Calculated properties

DFT-HSE06 run on Mg2 O1 Sc6 (No. 225), (110)-plane biaxial strain: -1.5% finished: theoretical E_gap = 0.00 eV